| Crystal | Space group | Theory | Remark | Total magnetic moment per atom [Bohr magnetons per atom] |
|---|---|---|---|---|
| NaDyS2 | R-3m | r²SCAN+rVV10 | 4f moments left out | 0.0 |
| La2O3 | R-3 | r²SCAN | - | 0.0 |
| Ba3Hf2Se7 | I4/mmm | r²SCAN+rVV10 | - | 0.0 |
| CuRu63 | Fmm2, #42 | r²SCAN | - | 0.0 |
| Ge2Sb2Zr5 | Cmce, #64 | r²SCAN | - | 0.0 |
| GaYZr | I4/mmm, #139 | r²SCAN | the magnetic order is undecided | 0.0 |
| pyrochlore O7Tb2Ti2 | - | r²SCAN | 4f moments left out | 0.0 |
| OScSn | P4/nmm, #129 | r²SCAN | - | 0.0 |
| Ca3WO6 | R-3 | r²SCAN+rVV10 | - | 0.0 |
| Ti8O13 | R-3 | r²SCANh | - | 0.0 |
| Ge2Li2O5 | Ccc2, #37 | HSE06 | - | 0.0 |
| CsCl-type TmCd | Pm-3m | r²SCAN | 4f moments left out | 0.0 |
| Mn2O5V | C2/c, #15 | r²SCAN+U | - | 0.0 |
| Bi2MoO6 | Aea2, #41 | HSE06 | - | 0.0 |
| FePt15Se16 | Fmm2 | r²SCAN | the magnetic order is undecided | 0.1 |
| La2Ni9Sb | Cmmm, #65 | r²SCAN | the magnetic order is undecided | 0.1 |
| AlPaPt2 | P63/mmc, #194 | r²SCAN | - | 0.0 |
| AuNTi3 | Pm-3m, #221 | r²SCAN | - | 0.2 |
| GeLi2O3 | Cmc21, #36 | r²SCAN+rVV10 | - | 0.0 |
| Na2CdSn | P63/mmc | optB86b-vdW | - | 0.0 |
| BN4Zr5 | C2/m, #12 | r²SCAN | - | 0.0 |
| Gd5Te7 | C2/m, #12 | r²SCAN | the magnetic order is undecided | 0.0 |
| InLi3Mg4 | R-3m, #166 | r²SCAN | - | 0.0 |
| Cu | Fm-3m | r²SCAN+rVV10 | - | 0.0 |